* tetragonal BaCoCuP$_2$ (I$\bar{4}$m2, no. 119): HSE06 hybrid DFT K$_0$ 74 GPa
* orthorhombic TiV$_2$Co$_6$Sn$_3$ (Immm, no. 71), at 8 GPa: PET-OMat-S (machine-learned potential) mean atomic volume 13.2 Å³/atom
* rhombohedral ThNF (thorium nitride fluoride) (R$\bar{3}$m, no. 166), +2.25% biaxial strain in the (0001) plane, other dimensions held: GGA-PBEsol frequency of the lowest Γ-point optical mode (negative values denote imaginary frequencies) 94.85 1/cm
* tetragonal ordered WVGe$_{1.5}$Si$_{2.5}$ (P4mm, no. 99): SevenNet-l3i5 (machine-learned potential) elastic stiffness constant C$_{44}$ 106.6 GPa, Poisson's ratio from the Hill-averaged bulk and shear moduli 0.327, longitudinal wave velocity of the polycrystalline aggregate 6.357 km s⁻¹, isotropic aggregate V$_S$ 3.224 km s⁻¹, θ$_D$ from elastic constants 448.5 K
* monoclinic Cu$_2$CdGeSTe$_3$ (Cm, no. 8): HSE06 hybrid DFT calculated band gap 0.84 eV
* tetragonal Sc$_3$Ru$_2$Ga (P4/mmm, no. 123): GGA-PBEsol enthalpy of formation -0.63 eV atom⁻¹
* tetragonal PtPdSn$_4$ (P4/mmm, no. 123): SOGGA frequency of the lowest Γ-point optical mode (negative values denote imaginary frequencies) 70.53 1/cm
* orthorhombic ordered Ba$_{0.5}$Sr$_{0.5}$PtO$_3$ (Amm2, no. 38), on the lattice of BaCaPt2O6: GGA-PBEsol (remark: doubtful) mean high-frequency relative permittivity 8.144, static refractive index n(0) averaged over directions 2.854
* orthorhombic CoAsTe (Pmn2$_1$, no. 31), on the lattice of IrAsTe: PBEsol+DMFT largest long-lived d-shell local moment in the paramagnetic state 0.097 μ_B, highest instantaneous on-site magnetic moment of the d electrons 1.383 μ_B, effective mass enhancement 1.282
* tetragonal TaNbMo (I4/mmm, no. 139): HSE06 hybrid DFT calculated band gap 0.00 eV
* monoclinic Li$_3$H$_3$ICl$_2$Br$_3$ (Cm, no. 8): rSCAN (remark: doubtful: it includes the strain energy of another functional's geometry) alloy formation enthalpy from the Cm parent compounds LiHClBr and LiHIBr 4.305 meV atom⁻¹
* rhombohedral Ti$_2$Ru$_3$P$_2$ (R3m, no. 160): r2SCAN meta-GGA mean atomic volume 14.1 Å³/atom
* orthorhombic Mo$_2$Sn$_3$Sb (Fmm2, no. 42): r2SCAN meta-GGA mean atomic volume 20.7 Å³/atom
* Mg3Cd2ZnTe6 (P-4m2): rev-vdW-DF2 mean atomic volume 34.2 Å³/atom
* monoclinic B$_3$AlN$_3$As (Cm, no. 8): HSE06 hybrid DFT mean atomic volume 8.7 Å³/atom
* orthorhombic ordered Cd$_{0.4}$Zn$_{0.6}$S (Imm2, no. 44): r2SCAN meta-GGA (remark: without LO-TO splitting) highest-frequency Γ mode without LO–TO splitting 327 1/cm